Simulation summary

## AuBO2 (space group P21)
PET-MAD, harmonic, on a structure that the potential relaxed and DFT didn't results
minimum optical mode frequency at Γ from a machine-learning force field (MLFF, imaginary modes negative): 2 1/cm
highest Γ-point phonon frequency without LO-TO splitting (machine-learning potential): 1473 1/cm
lowest phonon frequency at cell-doubling wavevectors from a machine-learning potential (negative if imaginary): -3 1/cm
MLIP maximum phonon frequency: 1473 1/cm

## CuCd4O5 (space group I4/m)
r2SCANh results
formation energy: -1.08 eV/atom

## ZrFe3Co8Al4 (space group I4/mmm), (102) surface
r2SCAN results
E_vac − EF: 4.54 eV

## Cu2FeGaS4 (space group #121)
r2SCAN results
magnetic moment: 0.00 μB/atom

## Co3Ni4B3 (space group #186), double counting: fixed, bands: r2scan, kelvin: 600
r2SCAN+DMFT at 600 K with a fixed double counting results
magnetic-ion character at the poorer band edge in DMFT, set to 0 if gapless or if a wide band determines the gap: 0.00 %

## BeAlAsTe (space group #156)
HSE06 results
calculated minimum direct energy gap: 2.56 eV

## Bi3ScIr4O14 (space group #166)
r2SCAN results
K0: 207 GPa

## RbMnTe2 (space group #119)
r2SCAN results
ρ: 4.62 g/cm³
formation energy with respect to competing phases: 140 meV/atom
cohesive energy: 2.88 eV/atom
D(EF): 0.38 per eV per atom

## Y2Rh3AuHg2 (space group Pm)
r2SCAN+rVV10 results
ρ: 12.38 g/cm³
formation energy with respect to competing phases: 35 meV/atom
cohesive energy: 4.51 eV/atom
D(EF): 0.41 per eV per atom

## Fe3(PO4)(OH)6·3H2O (space group #12)
r2SCAN+U+rVV10, by a search for non-collinear orders results
net moment μ_net with unconstrained spin directions: 0.00 μB per formula unit

## LaBiSbO6 (space group #14)
r2SCAN+rVV10 results
ρ: 7.09 g/cm³
formation energy with respect to competing phases: 28 meV/atom
cohesive energy: 5.09 eV/atom

## CrRuO5 (space group #85)
HSE06+D3 results
calculated bandgap energy: 1.71 eV

## ZnInHfN3 (space group #166)
r2SCAN results
formation energy: -0.70 eV/atom

## LaSc2N3 (space group P21/m)
PET-MAD, harmonic, on a structure that the potential relaxed and DFT didn't results
minimum optical mode frequency at Γ from a machine-learning force field (MLFF, imaginary modes negative): 25 1/cm
highest Γ-point phonon frequency without LO-TO splitting (machine-learning potential): 629 1/cm
lowest phonon frequency at cell-doubling wavevectors from a machine-learning potential (negative if imaginary): 15 1/cm
most negative phonon frequency (MLIP, 0 if no imaginary modes): 0 1/cm
MLIP maximum phonon frequency: 660 1/cm
average phonon frequency from a machine-learning interatomic potential: 330 1/cm

## CsPO3 (space group P213)
r2SCAN0 results
volume: 20.3 Å^3/atom

## PaReN3 (space group #62)
r2SCAN results
ρ: 12.88 g/cm³
cohesive energy: 6.70 eV/atom
D(EF): 0.244 per eV per atom

## Ba2V2Se5 (space group C2/m)
r2SCAN results
max. atomic moment: 1.81 Bohr magnetons
saturation magnetisation μ_0M_s: 0.00 T
energy of the lowest non-ferromagnetic order relative to the ferromagnetic state: -15 meV per magnetic atom

## SrNbVO6 (space group #14)
r2SCAN results
formation energy: -2.93 eV/atom

## ThFeCH (space group #47)
r2SCAN results
shear modulus of elasticity: 89 GPa
Young's modulus (Y): 222 GPa

## Sm2Mn2Co15(01-12) surface (space group #166)
r2SCAN results
γ_surf: 2.06 J m⁻²

## PbAuInO5 (space group P4212)
r2SCAN+rVV10 results
ρ: 10.31 g/cm³
formation energy with respect to competing phases: 54 meV/atom
cohesive energy: 3.99 eV/atom
D(EF): 0.08 per eV per atom

## Nb3Cr2In (space group P63/mmc)
r2SCAN results
volume: 17.3 Å^3/atom

## Ga3Bi5 (space group C2/m), no spin
r2SCAN+rVV10 results
formation energy: 0.01 eV/atom

## Zn2Ga3Ge5 (space group #13)
r2SCAN results
volume: 19.7 Å^3/atom